DFT results

1. ZnCo<sub>4</sub> [I4/m, #87]: GGA-PBEsol DOS within ~0.2 eV of E<sub>F</sub> 1.131 states/eV per atom, spin polarisation near the Fermi level -66.11 %, shear modulus (VRH average) 86.57 GPa, E<sub>VRH</sub> 228.3 GPa, single-crystal elastic constant C11 306.3 GPa, single-crystal elastic constant C12 145.8 GPa
2. NiRh<sub>2</sub> (001) surface [Pmmn, #59], 15.5 Å thin film: r²SCAN DOS within ~0.2 eV of E<sub>F</sub> 1.211 states/eV per atom, spin polarisation near the Fermi level -9.27 %, largest atomic spin magnetic moment 0.947 μ_B
3. Co<sub>5</sub>Te<sub>6</sub>, film with its surfaces parallel to the (10-11) planes, around 11 angstroms thick, outermost tellurium swapped out for selenium: GGA-PBEsol DOS within ~0.2 eV of E<sub>F</sub> 0.843 states/eV per atom
4. PtTiGe<sub>2</sub> [Pmc2<sub>1</sub>, #26]: r2SCAN+rVV10 DOS within ~0.2 eV of E<sub>F</sub> 0.500 states/eV per atom
5. Ga<sub>2</sub>NiRhSr (100) surface [I-4m2, #119], 6.2 Å thin film: HSE DOS within ~0.2 eV of E<sub>F</sub> 0.371 states/eV per atom
6. Co5CuAl6 [Cmmm], (010) surface, 6.1 Å film: GGA-PBEsol (remark: doubtful) DOS within ~0.2 eV of E<sub>F</sub> 0.552 states/eV per atom
7. NiPt<sub>2</sub>Mg [I4/mmm, #139]: r2SCAN+rVV10 DOS within ~0.2 eV of E<sub>F</sub> 0.679 states/eV per atom, mean Fermi velocity ⟨v<sub>F</sub>⟩ 3.652 10⁵ m/s, spin polarisation near the Fermi level -60.78 %, largest atomic spin magnetic moment 1.051 μ_B
8. GaCuSr<sub>2</sub> (11-20) surface [R3m, #160], 6.5 Å thin film: HISS DOS within ~0.2 eV of E<sub>F</sub> 0.626 states/eV per atom
9. InPdPt [C2/m, #12]: r²SCAN DOS within ~0.2 eV of E<sub>F</sub> 0.303 states/eV per atom
10. Pt<sub>2</sub>Ta (001) surface [I4/mmm, #139], 16.8 Å thin film: OFR2 DOS within ~0.2 eV of E<sub>F</sub> 0.503 states/eV per atom
11. GaCuZr (110) surface [F-43m, #216], 10.5 Å thin film: HSE DOS within ~0.2 eV of E<sub>F</sub> 0.352 states/eV per atom
12. AlGa<sub>5</sub>Co<sub>6</sub> (010) surface [Cmmm, #65], 6.0 Å thin film: r²SCAN DOS within ~0.2 eV of E<sub>F</sub> 0.781 states/eV per atom
13. Pt<sub>3</sub>Co, film with its surfaces parallel to the (111) planes, ca. 11 Å thick: r²SCAN DOS within ~0.2 eV of E<sub>F</sub> 0.791 states/eV per atom, spin polarisation near the Fermi level -11.73 %, largest atomic spin magnetic moment 2.292 μ_B
14. PdPt<sub>2</sub>Ta (100) surface [Pmmn, #59], 13.6 Å thin film: HISS DOS within ~0.2 eV of E<sub>F</sub> 0.255 states/eV per atom
15. AlInBSb<sub>3</sub> (010) surface [Imm2, #44], 8.3 Å thin film: GGA-PBEsol DOS within ~0.2 eV of E<sub>F</sub> 0.189 states/eV per atom
16. AuPt<sub>4</sub> (100) surface [I4/m, #87], 9.4 Å thin film: optPBE-vdW DOS within ~0.2 eV of E<sub>F</sub> 1.659 states/eV per atom
17. CuHfSc (110) surface [I4mm, #107], 8.9 Å thin film: GGA-PBEsol DOS within ~0.2 eV of E<sub>F</sub> 1.012 states/eV per atom
18. PdRhLaSbAs (100) surface [P4/nmm, #129], 17.9 Å thin film: HSE DOS within ~0.2 eV of E<sub>F</sub> 0.400 states/eV per atom
19. SrLaAgIn, (110) film, about 8 Å thick, with Zn for the outermost In: HSE DOS within ~0.2 eV of E<sub>F</sub> 0.662 states/eV per atom
20. Pd<sub>3</sub>Ti<sub>3</sub>Ge<sub>2</sub>Si, film with its surfaces parallel to the (10-10) planes, ~11 Å thick, indexed on the ordered crystal's axes, outermost Ge replaced by Sn: r²SCAN DOS within ~0.2 eV of E<sub>F</sub> 0.674 states/eV per atom, spin polarisation near the Fermi level 17.54 %, largest atomic spin magnetic moment 1.038 μ_B
21. CaCu2As2 [P4/nmm], (100) surface, 6.2 Å film: HSE DOS within ~0.2 eV of E<sub>F</sub> 0.416 states/eV per atom
22. ZrTaC2 [C2/m]: r²SCAN DOS within ~0.2 eV of E<sub>F</sub> 0.259 states/eV per atom
23. TaZrTiSe<sub>6</sub> [R3, #146], free-standing 2D crystal, 1 monolayer: vdW-DF-cx (remark: doubtful) DOS within ~0.2 eV of E<sub>F</sub> 0.474 states/eV per atom
24. Pd<sub>2</sub>Pt<sub>4</sub>Nb [C2/m, #12]: r²SCAN DOS within ~0.2 eV of E<sub>F</sub> 0.730 states/eV per atom
25. IrMgP (010) surface [P2<sub>1</sub>/c, #14], 5.2 Å thin film: v2-sregTM DOS within ~0.2 eV of E<sub>F</sub> 0.544 states/eV per atom
26. AuWTa, film with its surfaces parallel to the (100) planes, around 8 angstroms thick, outermost gold swapped out for copper: HSE DOS within ~0.2 eV of E<sub>F</sub> 0.543 states/eV per atom
27. Ti<sub>4</sub>SbN<sub>2</sub>S (11-20) surface [P-6m2, #187], 4.8 Å thin film: GGA-PBEsol DOS within ~0.2 eV of E<sub>F</sub> 0.706 states/eV per atom
28. V<sub>3</sub>Ti<sub>2</sub>C<sub>4</sub> (001) surface [C2/m, #12], 6.3 Å thin film: vdW-DF3-opt1 DOS within ~0.2 eV of E<sub>F</sub> 0.770 states/eV per atom
29. InRh<sub>2</sub>Ba (10-10) surface [R-3m, #166], 4.0 Å thin film: HSE DOS within ~0.2 eV of E<sub>F</sub> 0.343 states/eV per atom
30. InCuRhZr, film with its surfaces parallel to the (110) planes, around 9 angstroms thick, outermost copper swapped out for silver: GGA-PBEsol DOS within ~0.2 eV of E<sub>F</sub> 0.750 states/eV per atom
31. BiCa<sub>2</sub>As (110) surface [P4/mmm, #123], 12.5 Å thin film: r²SCAN DOS within ~0.2 eV of E<sub>F</sub> 0.504 states/eV per atom
32. Pt<sub>2</sub>Rh (001) surface [I4<sub>1</sub>/amd, #141], 11.6 Å thin film: r²SCAN DOS within ~0.2 eV of E<sub>F</sub> 1.884 states/eV per atom